| formula | system | method | remark | mean energy of the lowest majority-spin Ce f level in the conduction band (above the valence band edge) [eV] | bottom of the lowest majority-spin Ce f level in the conduction band (above the valence band edge) [eV] | top of the lowest majority-spin Ce f level in the conduction band (above the valence band edge) [eV] | filling of the lowest majority-spin Ce f level in the conduction band [%] | share on Ce of the lowest majority-spin Ce f level in the conduction band [%] |
|---|---|---|---|---|---|---|---|---|
| heavily doped InGaZnO4 (R3m) in which 3.1×10²¹ cerium atoms per cm³ replace 25% of the gallium atoms | crystal with Ga and Zn in separate layers, periodic array of neutral dopants, at the undoped r2SCAN lattice, no spin-orbit coupling | TASK on r2SCAN geometries | not checked against measurements; dopant states pin the Fermi level, so the carrier count is an estimate | 3.22 | 2.53 | 3.37 | 93 | 85 |